Calculated properties

DD-PBE0 on HSE06 geometries run on monoclinic ZrO2 (P21/c), F on O's site next to Si on Zr's site, charge 0, spin 1/2, on the O site with 4 Zr at a mean 2.21 Å, about C1 symmetry (remark: this charge is never the stable one) finished: total fluorine spin population = 0.05 electrons, total oxygen spin population = 0.30 electrons, total silicon spin population = 0.61 electrons, total zirconium spin population = 0.04 electrons